Calculated properties

Compound & Symmetry & Case & Method & Remark & Result \\
\hline
TlCaSBr & R3m & - & r2SCAN+rVV10 & - & a-axis length 4.110 Å; unit-cell parameter c 23.85 Å; ρ 5.089 g/cm^3; average nearest-neighbor distance 2.887 Å; mean bond length at the Br site for 3-fold coordination 2.955 Å \\
Sn$_5$In$_7$ & Pmm2 & point defect $\mathrm{Al_{Sn}}$ (next to 6 In and 6 Sn), 10% Al & r²SCAN & - & a-axis length 3.466 Å; unit-cell edge length b 10.59 Å; unit-cell parameter c 8.620 Å; average distance from the dopant site to its 12 nearest neighbors 3.267 Å; lattice volume change on a per-atom basis -1.696 % \\
MoW$_4$NbC$_6$ & P$\bar{6}$m2 & - & r²SCAN & - & a-axis length 2.931 Å; unit-cell parameter c 17.05 Å \\
Al$_4$In$_4$P$_5$Sb$_3$ & Pm & - & r²SCAN & - & a-axis length 8.408 Å; unit-cell edge length b 4.187 Å; unit-cell parameter c 12.50 Å \\
Pd3AuSn2Sb6 & R-3 & Cu substituting for Pd, 1 in 6 & r²SCAN & - & a-axis length 9.311 Å; unit-cell parameter c 11.37 Å; average distance from the dopant site to its 6 nearest neighbors 2.666 Å; lattice volume change on a per-atom basis -0.510 % \\
GaB$_3$N$_2$P$_2$ & Cm & - & r2SCAN+D3(BJ) & doubtful: a label or description may not fit the structure that was computed & a-axis length 12.00 Å; unit-cell edge length b 2.892 Å; unit-cell parameter c 10.12 Å \\
In$_4$La$_2$CaSr & R$\bar{3}$m & point defect $\mathrm{Sn_{In}}$ (14-fold site), 1 in 16 & r²SCAN & - & a-axis length 5.587 Å; unit-cell parameter c 27.46 Å; average distance from the dopant site to its 14 nearest neighbors 3.686 Å; lattice volume change on a per-atom basis -0.121 % \\
V$_2$TiSe$_6$ & - & point defect $\mathrm{Bi_{V}}$ in a sheet, 1 in 6 & GGA-PBEsol & - & a-axis length 3.438 Å; unit-cell edge length b 17.86 Å; separation of the outermost nuclei along the surface normal 3.291 Å; average distance from the dopant site to its 6 nearest neighbors 2.765 Å; relative change in area per atom 6.314 % \\
Sr2Au4AgGa3 & C222 & - & r²SCAN & - & a-axis length 6.367 Å; unit-cell edge length b 6.369 Å; unit-cell parameter c 10.78 Å \\
3R-GaSe & - & vanadium incorporated on the Ga sublattice (site 2 of 2), 12.5% V & r2SCAN+rVV10 & - & a-axis length 3.772 Å; unit-cell parameter c 24.04 Å; average distance from the dopant site to its 4 nearest neighbors 2.463 Å; lattice volume change on a per-atom basis 0.672 % \\
NiAs-type ScTe & P6$_3$/mmc & point defect $\mathrm{Ti_{Sc}}$, 1 in 18 & r²SCAN & - & a-axis length 4.156 Å; unit-cell parameter c 6.872 Å; average distance from the dopant site to its 6 nearest neighbors 2.923 Å; lattice volume change on a per-atom basis -0.356 % \\
Zn$_3$CdS$_3$Se & P3m1 & - & r²SCAN & - & a-axis length 3.925 Å; unit-cell parameter c 26.03 Å \\